Within r2SCAN + T-matrix and Boltzmann transport, Cl_N in w-AlN (neutral charge state, relaxed off-site Cl, defect density 1e20 cm^-3) (remark: this method missed its lab check; the change in the bonds probably reaches beyond the atoms calculated) is found to have a mean defect-induced phonon scattering rate at 2 THz of 9.3 ns⁻¹, a mean defect-induced phonon scattering rate at 3 THz of 280 ns⁻¹, a mean defect-induced phonon scattering rate at 4 THz of 230 ns⁻¹, a mean defect-induced phonon scattering rate at 6 THz of 150 ns⁻¹, a mean defect-induced phonon scattering rate at 8 THz of 160 ns⁻¹ and a mean defect-induced phonon scattering rate at 12 THz of 180 ns⁻¹.
A Zn atom (bonded to 4 O; 3.82 Å from the defect) at interstitial H (charge -1; as a hydroxyl; nearest metals Zn at 2.3 Å, Zn at 2.4 Å, Zn at 2.5 Å, In at 2.8 Å and Zn at 3.0 Å) in non-crystalline In-Zn oxide of metal composition In:Zn = 1:2 was studied in r²SCAN (remark: such values missed their lab check; a learned potential made the glass; metals trap two of the electrons, and in HSE06 such forms are almost never as stable as charge +1), where its C_Q (e²qQ/h) of ⁶⁷Zn equals -11.3 MHz and its quadrupolar asymmetry equals 0.60.
Within HSE06 ΔSCF on r2SCAN geometries, an O atom (neighbours In at 2.08 Å (which has 6 O), In at 2.17 Å (6 O), In at 2.17 Å (5 O), In at 2.63 Å (5 O); 2.7 Å from the defect) at interstitial H (charge -1; as H on metal; nearest metals In at 1.8 Å, In at 2.0 Å, Ga at 2.8 Å, In at 3.0 Å and In at 3.6 Å) in non-crystalline In-Ga oxide of metal composition In:Ga = 1:2 (remark: not checked against measurements; a learned potential made the glass; usually not the lowest form at this charge; includes a lasting rearrangement of the glass; without the cell's charged background, about 0.2 eV higher per unit of positive charge) is found to have an O 1s core-level shift (CLS) from the mean O binding energy in the pristine film of -0.98 eV.
The B_Ge–Hᵢ pair in zinc-blende Si₀.₅Ge₀.₅ (an ordered alloy, charge -1, spin 1/2, about C3v symmetry, nucleus: Si with 1 H at 1.75 Å and 3 Ge at 2.37 Å, with the most spin) was studied in PBEsol on HSE06 geometries (remark: this charge is never the stable one; probably depends on the cell's size; the isotropic part lacks core polarization), where its isotropic part of the ²⁹Si hyperfine tensor equals -99.2 MHz and its axial component b of the ²⁹Si hyperfine tensor (A∥ = a + 2b) equals -21.2 MHz.
V_Si near the interface of Si₀.₅Ge₀.₅ grown pseudomorphically on Si(001) (0.7 Å on the Si side of interface 1, site with 1 Ge and 3 Si bonded neighbours) was studied in TASK (remark: one site in one model; the defect moves or rebonds away from this site; the same calculation in HSE06 missed its lab check), where its (-1/-2) charge transition level above the VBM of Si₀.₅Ge₀.₅ equals 0.41 eV.
The reaction O-H* + Si(nPr)Cl3 → O-Si(nPr)Cl2* + HCl (Si(nPr)Cl3 = trichloro(propyl)silane) on methylated amorphous SiO2 (a model of SiOCH), with 2.8 Si-CH3 and 1.4 OH per nm² (1.45 nm² cell) was studied in r2SCAN+rVV10 (remark: not checked against measurements; one patch of a glass that a learned potential made; the slab may have a lower form), where its reaction energy before product desorption, relative to the separated reactants equals -0.88 eV, its E(separated products) − E(separated reactants) equals -0.58 eV and its by-product desorption energy equals 0.30 eV.
the gas-phase dissociation SnMeBr⁺ → SnBr⁺ + CH3 was studied in ωB97M-V//ωB97X-D3(BJ) (remark: not checked against measurements), where its reaction energy for dissociation at 0 K equals 1.00 eV.
Within B2GP-PLYP-D3(BJ)//ωB97X-D3(BJ), gaseous Fe(CO)2(NO)2 (name: dicarbonyldinitrosyliron) (remark: not checked against measurements; not a one-electron transition, so may not be a spectrum's first strong band) is found to have a vertical electron detachment energy of the anion of 2.67 eV.
Within r2SCAN+rVV10, the reaction Si-H* + SiMe3(NMe2) → Si-NMe2* + SiHMe3 (SiMe3(NMe2) = (dimethylamino)trimethylsilane) on hydrogen-terminated 4H-SiC(0001) surface with one H bonded to each topmost Si (slab cell with a surface area of 0.98 nm²) (remark: on the hexagonally stacked one of this polytype's two terraces) is found to have a partial charge of the reacting H atom at the transition state from Bader analysis of -0.63 e and a partial charge of the reacting N atom at the transition state from Bader analysis of -1.51 e.
The mean line of the regular O atoms inside the amorphous HfO2 in a stack of HfO2/SiO2 on Si(001) (model 2) was studied in r2SCAN ΔSCF on HSE06 geometries (remark: one small model of the interface; includes this model's interface dipole), where its O 1s core-electron binding-energy shift ΔEb against the interior average of the amorphous SiO₂ on the top face of the channel equals -1.77 eV.
the Nb(C₂H₅)Cl₄···Zn(C₂H₅)Cl product complex formed by gas-phase ligand exchange between NbCl₅ and Zn(C₂H₅)₂ (calculated as a singlet) was studied in ωB97X-D3(BJ), where its Cl–Zn Mayer bond order (longer extra bond linking the reactants) equals 0.31 and its overall charge on the first reactant's atoms by Hirshfeld (stockholder) partitioning equals -0.12 e.
solid Ti(C5H5)(C3H3N2)Cl2 (C3H3N2 has SMILES c1cn[n-]c1) (molecular crystal, orthorhombic, Pbca, Z = 8) was studied in rev-vdW-DF2, where its d_avg(Ti–Cl) equals 2.297 Å, its d_avg(Ti–N) equals 2.034 Å, its d_avg(Ti–C) equals 2.361 Å, its shortest intermolecular d(C···C) equals 3.25 Å, its closest approach of chlorine and hydrogen atoms in different molecules equals 2.76 Å and its closest approach of carbon and hydrogen atoms in different molecules equals 2.73 Å.
Ag on Ga's site in InGaZnO4 in P2/m (Ga and Zn ordered in rows, charge -1, spin 1/2, about Cs symmetry, nucleus: O with 1 Ga at 1.82 Å, 2 Zn at 1.92 to 2.13 Å and 1 Ag at 2.22 Å, 2.22 Å from the atom with the most spin, mean of 2 alike) was studied in r2SCAN on HSE06 geometries (remark: the sign means little, as η is near 1), where its electric quadrupole interaction constant eQV_zz/h of O-17 equals 2.90 MHz.
Within rev-vdW-DF2, the reaction Ir(cod)(Cp)* + O* → Ir(Cp)* + cyclo[CH(O)CH2CH2CHCHCH2CH2CH]* on Ir(111) (cod: 1,5-cyclooctadiene) (remark: this method puts whole depositions too far uphill) is found to have a reaction energy for separately adsorbed reactants and products of -1.86 eV.
aqueous [Pt(NH2OH)(H2O)3]²⁺ (square planar, singlet, ligand bound by 1 amine N, protonated at O on N; ligand, in any protonation state: hydroxylamine) was studied in B3LYP-D4/C-PCM with 12 explicit outer waters, where its mean Pt–N_amine distance equals 2.018 Å, its average Pt–OH₂ bond length equals 2.058 Å, its number of hydrogen bonds accepted from the solute by outer-shell water molecules equals 8 and its H-bond count with outer waters (solute as acceptor) equals 3.
the gas-phase reaction cyclo[C(CHCH2)CHCHCHCHCH] → cyclo[C(CHCH)CHCHCHCHCH] + H was studied in RPBE//PBE0-D3(BJ) (remark: not checked against measurements), where its reaction enthalpy at 298 K equals 435.2 kJ mol⁻¹.
Yᵢ in diamond cubic Si in Fd-3m, no. 227 (+1 charge state, spin-1, near-C_3v symmetry) was studied in r2SCAN on HSE06 geometries (remark: the ground state is unsure), where its spin population summed over all Si atoms equals 1.69 electrons and its spin population summed over all Y atoms equals 0.30 electrons.
the aqueous cleavage of the Ge-Ge bond of GeH3-GeH3 (a cluster model of germanium) by HF2⁻ (1 M etchant, +3 explicit H2O, direct reaction, no adduct formed) was studied in ωB97M-V/C-PCM//B3LYP-D4 (remark: this method missed its lab check; in ωB97M-V/SMD it lies below a neighboring minimum, so is no barrier from that side), where its Gibbs free energy of the second transition state (H transfer) relative to the separated reactants at 25 °C equals 142.0 kJ mol⁻¹.
the transition state of the gas-phase ligand exchange NiCp2 + AlCl3 → NiCpCl + AlCpCl2 (step 1 of the 2-step triplet mechanism) was studied in ωB97X-D3(BJ), where its magnitude of the imaginary wavenumber equals 78 1/cm, its overall charge on the first reactant's atoms by Hirshfeld (stockholder) partitioning equals 0.34 e and its fragment spin population of reactant 1 equals 1.97.
Within LAK + Boltzmann transport with a constant mean free path, Pd₅ZnSe in P4/mmm, no. 123 (DFT-r2SCAN optimised crystal structure) (remark: the same calculation in r2SCAN missed its lab check; a component's sign depends on the scattering that is assumed) is found to have an ordinary low-field Hall coefficient RH for B ∥ a at 295 K (negative for electrons) of 7.81 ×10⁻¹⁰ m³/C, an ordinary part of the weak-field Hall coefficient at 295 K for H//c (RH < 0 if electron-like) of -0.853 ×10⁻¹⁰ m³/C and a directional mean of the ordinary Hall coefficient for ωcτ ≪ 1 at 295 K (RH < 0 for electrons) of 4.92 ×10⁻¹⁰ m³/C.
The Ge_Ga–V_Ga pair in β-Ga₂O₃ in C2/m, no. 12 (energetically preferred configuration in each charge state) was studied in HSE (remark: the supercell may bias an open shell's anisotropy; not checked against measurements), where its formation energy change ΔE_form of the defect in charge state 0 for a -1.5% hydrostatic change in cell volume equals -112 meV, its formation energy change ΔE_form of the defect in charge state 0 for a +1.5% hydrostatic change in cell volume equals 94 meV, its E_form(ε_biax = -2%) − E_form(ε_biax = 0), (001) plane, q = 0 equals -483 meV, its E_form(ε_biax = +2%) − E_form(ε_biax = 0), (001) plane, q = 0 equals 465 meV, its ΔE^f (q = 0, σ ∥ [100], ε = -1%) equals -6 meV and its ΔE^f (q = 0, σ ∥ [100], ε = +1%) equals 5 meV.
The etch reaction YF3(s) + PMe3(g) → YF3(PMe3)(g) of crystalline YF₃ in Pnma was studied in RPBE//r2SCAN+rVV10 (remark: only r2SCAN+rVV10 has a lab check's verdict), where its net reaction energy per atom removed equals 1.66 eV.
A Cl atom (bonded to Hf, and to Hf of the surface; accepting an H bond from O; one of 2 alike) of intact adsorbed HfCl4 on monoclinic HfO₂(-111) hydroxylated to 2.3 bridged and 2.3 terminal OH groups/nm² (at a coverage of 0.76/nm²) was studied in r2SCAN+rVV10 (remark: partly dissociated, with a bond stretched by over 18%; at best metastable, as a reacted form is lower; a bond of the surface opens), where its chlorine–hafnium bond length equals 2.79 Å, its interatomic distance of the Cl-Hf bond (adsorbate to substrate) equals 2.56 Å, its d(H···A) of the H-bond accepted from O equals 2.30 Å and its height above the topmost non-hydrogen atom of the adsorbate-free surface equals 0.6 Å.
Within HSE, V_O + S near the interface of a-HfO₂ on a-In₃GaZn₂O₈ (at a depth of 0.5 Å in amorphous In₃GaZn₂O₈ from interface 1) (remark: one site in one model) is found to have a total spin magnetization in charge state +1 of 1 μ_B, a length of the shortest bond formed by the S atom, with Zn, charge state +1 of 2.229 Å, a partial charge of the sulfur atom from intrinsic atomic orbitals, charge state +1 of -0.38 e and a largest local magnetic moment by Hirshfeld analysis, on S, charge state +1 of 0.58 μ_B.
Within PBE0-D3(BJ)/SMD//B3LYP-D4, the aqueous cleavage of the Hf-N bond of Hf(NH2)3-NHHf(NH2)3 (a cluster model of a nitrogen-rich nitride of Hf) by H3PO4 (with 3 extra explicit water molecules and 1 M etchant, route where the new group first attaches to the metal) (remark: this method missed its lab check; includes the metal's uptake of water; the metal may hold too few waters; forms with a further bridge, which can be much lower, were left out) is found to have a free energy of the pre-reaction complex with respect to the isolated reactants at 25 °C of -440.2 kJ mol⁻¹, a Gibbs free energy of the first transition state (Hf-O bond formation) relative to the separated reactants at 25 °C of -434.0 kJ mol⁻¹, a free energy of intermediate 1 (bond not yet cleaved, new ligand other than water bound to the metal) at 25 °C with respect to the separated reactants of -540.4 kJ mol⁻¹, a Gibbs free energy of the second transition state (H transfer) relative to the separated reactants at 25 °C of -501.0 kJ mol⁻¹, a G(INT2) − G(separated reactants) at 25 °C (bond intact, new non-aqua ligand on the metal) of -533.8 kJ mol⁻¹ and a ΔG‡ for Hf-O bond formation via TS3 measured from the separated reactants at 25 °C of -514.4 kJ mol⁻¹.
Hf₀.₅Zr₀.₅O₂:Ge (Pca2₁, Ge on 6.25% of cation sites) (Hf₁₅Zr₁₅Ge₂O₆₄ SQS (one configuration), (111) film strained biaxially by +2%, collective polarization reversal, o-t-o path) was studied in r²SCAN (remark: the same calculation in r2SCAN+rVV10 missed its lab check; the tetragonal structure is distorted; real films switch at far lower fields), where its intrinsic coercive field from the maximum slope of the switching path, forward equals 12.1 MV/cm and its theoretical intrinsic coercivity from the steepest slope of the polarization-reversal path, backward equals 5.5 MV/cm.
Within r2SCAN with semicore states, an O atom (bonded to 2 In, 1 Ga and 1 Zn at 1.88 to 2.43 Å) in amorphous multicomponent oxide with In, Ga and Zn cations in a mole ratio of 4:2:3 (no defects, quench #2) (remark: such values missed their lab check; a learned potential made the glass; the sign means little, as η is near 1) is found to have a ¹⁷O quadrupolar coupling constant C_Q of 1.66 MHz.
Be on In's site in zinc-blende InAs in F-43m (with the pure elements as reservoirs) was studied in rev-vdW-DF2 with HSE06 band edges (remark: not checked against measurements), where its E_form (EF at midgap) equals 0.44 eV and its most stable charge state with the Fermi level at midgap equals -1 e.
Within LAK with a full core hole on r2SCAN geometries, an O atom (neighbours Ga at 1.84 Å (which has 4 O), Zn at 2.19 Å (4 O), In at 2.26 Å (5 O), In at 2.35 Å (5 O); 2.91 Å from the defect) at an O vacancy (charge 0; the missing O was bonded to 2 In, 1 Ga and 1 Zn; nearest metals Ga at 1.7 Å, In at 2.0 Å, In at 2.2 Å, Zn at 2.2 Å and Zn at 3.1 Å) in amorphous multicomponent oxide with In, Ga and Zn cations in a mole ratio of 2:1:1 (1 eV line broadening, absolute energy scale set by the measured peak of ZnO) (remark: such values missed their lab check; a learned potential made the glass; it may ionize in a larger cell) is found to have an O K-edge XANES onset energy at σ = 0.25 Mb of 531.39 eV, a spectral centroid Ec of the oxygen K-edge absorption in the range 528 to 548 eV of 538.22 eV, a 1st peak energy in O K-XANES (of 3 peaks) of 532.4 eV, an energy position of oxygen K-edge XANES peak 2 of 3 of 533.7 eV and an O K-edge XAS peak energy E_peak (3rd of 3) of 539.3 eV.
CHCC(C)CC adsorbed on the Ru (10-11) facet was studied in RPBE//rev-vdW-DF2 (remark: the same calculation in rev-vdW-DF2 missed its lab check), where its ΔE_form (ref. CH₄(g) and H₂(g)) equals 9.24 eV.
the gas-phase dissociation Ir(NMe2)3⁺ → Ir(NMe2)2 + NMe2⁺ was studied in ωB97M-V//ωB97X-D3(BJ) (remark: not checked against measurements; a ground state's spin is unsure; the ion is taken intact, though it has a lower isomer), where its reaction energy for dissociation at 0 K equals 4.99 eV.
Within scalar-relativistic ωB97M-V, an isolated neutral P–W atom pair (lowest state found, E(AB) − E(A) − E(B)) (remark: not checked against measurements) is found to have an interatomic potential energy U(r) at r = 0.25 Å of 10303.0 eV, an interatomic potential energy U(r) at r = 0.3 Å of 6556.9 eV, an interatomic potential energy U(r) at r = 0.35 Å of 4388.1 eV, an interatomic potential energy U(r) at r = 0.4 Å of 3048.4 eV, an interatomic potential energy U(r) at r = 0.45 Å of 2162.4 eV and an interatomic potential energy U(r) at r = 0.5 Å of 1553.9 eV.